| crystal | system | theory | remark | result |
|---|---|---|---|---|
| gaseous RhMe2 | name: dimethylrhodium | ωB97M-V without VV10//ωB97X-D3(BJ) | - | molecular dipole moment 1.59 D |
| gaseous TaI5 | - | PBE0-D3(BJ) | - | dipole moment μ 0.00 D; E_HOMO -7.27 eV; theoretical HOMO–LUMO gap 3.41 eV; zero-point energy (ZPE) 8.3 kJ/mol; standard absolute molar entropy, 298 K 478 J/(mol K); ω of the strongest IR band (harmonic) 197 cm-1 |
| neutral P atom interacting with a neutral Y atom in vacuum | for the lowest state found, signed by the polarity of the yttrium end | scalar-relativistic r2SCAN | - | dipole moment μ at an interatomic distance of 1.8 Å 3.92 D; dipole moment μ at an interatomic distance of 2 Å 5.88 D; dipole moment μ at an interatomic distance of 2.2 Å 6.95 D |
| gaseous TaCl5 | - | PBE0-D3(BJ) | - | dipole moment μ 0.01 D; E_HOMO -9.15 eV; theoretical HOMO–LUMO gap 5.49 eV; zero-point energy (ZPE) 17.2 kJ/mol; standard absolute molar entropy, 298 K 399 J/(mol K); ω of the strongest IR band (harmonic) 409 cm-1 |
| gaseous AlMe(OH) | name: hydroxo(methyl)aluminium | ωB97M-V without VV10//ωB97X-D3(BJ) | - | molecular dipole moment 1.00 D |
| neutral O atom interacting with a neutral Cr atom in vacuum | for the lowest state found, signed by the polarity of the chromium end | scalar-relativistic r2SCAN | - | dipole moment μ at an interatomic distance of 0.4 Å -0.29 D; dipole moment μ at an interatomic distance of 0.45 Å -0.90 D; dipole moment μ at an interatomic distance of 0.5 Å -0.41 D; dipole moment μ at an interatomic distance of 0.6 Å -2.14 D; dipole moment μ at an interatomic distance of 0.7 Å -3.15 D; dipole moment μ at an interatomic distance of 0.8 Å -3.31 D |
| neutral Sc atom interacting with a neutral Ti atom in vacuum | for the lowest state found, signed by the polarity of the titanium end | scalar-relativistic r2SCAN | - | dipole moment μ at an interatomic distance of 0.2 Å -0.65 D; dipole moment μ at an interatomic distance of 0.25 Å -0.77 D; dipole moment μ at an interatomic distance of 0.3 Å -0.86 D; dipole moment μ at an interatomic distance of 0.35 Å -0.66 D; dipole moment μ at an interatomic distance of 0.4 Å -0.59 D; dipole moment μ at an interatomic distance of 0.45 Å -0.58 D |
| neutral Co atom interacting with a neutral I atom in vacuum | for the lowest state found, signed by the polarity of the iodine end | scalar-relativistic r2SCAN | - | dipole moment μ at an interatomic distance of 1.3 Å -0.69 D; dipole moment μ at an interatomic distance of 1.4 Å -1.19 D; dipole moment μ at an interatomic distance of 1.5 Å -1.51 D; dipole moment μ at an interatomic distance of 1.6 Å -2.12 D; dipole moment μ at an interatomic distance of 1.8 Å -2.60 D; dipole moment μ at an interatomic distance of 2 Å -3.10 D |
| gaseous Mo(NH2)F5 | - | ωB97X-D3(BJ) | - | molecular dipole moment 4.16 D |
| gaseous In(C5H10NOS)3 (C5H10NOS has SMILES CCN(CC)C(=O)[S-]) | from the crystal with space group P-1, 2 formula units per primitive cell | rev-vdW-DF2 | - | molecular dipole moment 1.55 D; lowest ω_harm 10 cm-1; average In-O bond distance 2.278 Å; average In-S bond distance 2.566 Å |
| gaseous WCl2Br | name: bromodichlorotungsten | ωB97M-V without VV10//ωB97X-D3(BJ) | - | molecular dipole moment 0.13 D |
| gaseous CH3 | - | ωB97X-D3(BJ) | - | molecular dipole moment 0.00 D |
| gaseous LaCp | name: (cyclopentadienyl)lanthanum | ωB97M-V without VV10//ωB97X-D3(BJ) | a ground state's spin is unsure; spin-contaminated | molecular dipole moment 0.69 D |
| gaseous GaBr3(SMe2) | - | PBE0-D3(BJ) | - | dipole moment μ 6.15 D; E_HOMO -7.93 eV; theoretical HOMO–LUMO gap 6.56 eV; zero-point energy (ZPE) 211.4 kJ/mol; standard absolute molar entropy, 298 K 480 J/(mol K); ω of the strongest IR band (harmonic) 321 cm-1 |
| gaseous MoO2Cl(NMe2) | name: chloro(dimethylamido)dioxomolybdenum | ωB97M-V without VV10//ωB97X-D3(BJ) | - | molecular dipole moment 4.83 D |
| gaseous HfCl(NH2)3 | name: triamidochlorohafnium | ωB97M-V without VV10//ωB97X-D3(BJ) | - | molecular dipole moment 2.66 D |
| gaseous AlMe(SMe) | name: (methanethiolato)(methyl)aluminium | ωB97M-V without VV10//ωB97X-D3(BJ) | - | molecular dipole moment 1.38 D |
| neutral Mn atom interacting with a neutral Se atom in vacuum | for the lowest state found, signed by the polarity of the selenium end | scalar-relativistic r2SCAN | - | dipole moment μ at an interatomic distance of 2 Å -4.65 D |
| neutral As atom interacting with a neutral Bi atom in vacuum | for the lowest state found, signed by the polarity of the bismuth end | scalar-relativistic r2SCAN | - | dipole moment μ at an interatomic distance of 0.35 Å -3.94 D; dipole moment μ at an interatomic distance of 0.4 Å -2.96 D; dipole moment μ at an interatomic distance of 0.45 Å 0.32 D; dipole moment μ at an interatomic distance of 0.5 Å 3.93 D; dipole moment μ at an interatomic distance of 0.6 Å 2.21 D; dipole moment μ at an interatomic distance of 0.7 Å -1.85 D |
| an isolated pair of neutral Kr and Cs atoms | lowest electronic state found, positive if the Cs end is positive | scalar-relativistic r2SCAN | - | dipole moment μ at an interatomic distance of 1.3 Å 0.54 D; dipole moment μ at an interatomic distance of 1.4 Å 0.79 D; dipole moment μ at an interatomic distance of 1.5 Å -0.30 D; dipole moment μ at an interatomic distance of 1.6 Å -1.33 D; dipole moment μ at an interatomic distance of 1.8 Å -0.56 D; dipole moment μ at an interatomic distance of 2 Å 0.10 D |
| gaseous NbCl5(C2H4) | - | PBE0-D3(BJ) | - | dipole moment μ 1.86 D; E_HOMO -8.64 eV; theoretical HOMO–LUMO gap 4.52 eV; zero-point energy (ZPE) 159.0 kJ/mol; standard absolute molar entropy, 298 K 470 J/(mol K); ω of the strongest IR band (harmonic) 390 cm-1 |
| gaseous Ti(MeCp)F3 | - | PBE0-D3(BJ) | - | dipole moment μ 3.89 D; E_HOMO -7.67 eV; theoretical HOMO–LUMO gap 5.76 eV; zero-point energy (ZPE) 314.0 kJ/mol; standard absolute molar entropy, 298 K 424 J/(mol K); ω of the strongest IR band (harmonic) 723 cm-1 |
| neutral Sc atom interacting with a neutral Bi atom in vacuum | for the lowest state found, signed by the polarity of the bismuth end | scalar-relativistic r2SCAN | - | dipole moment μ at an interatomic distance of 2.2 Å -4.90 D; dipole moment μ at an interatomic distance of 2.4 Å -5.63 D |
| gaseous SnCl(NH2) | name: amidochlorotin | ωB97M-V without VV10//ωB97X-D3(BJ) | - | molecular dipole moment 3.10 D |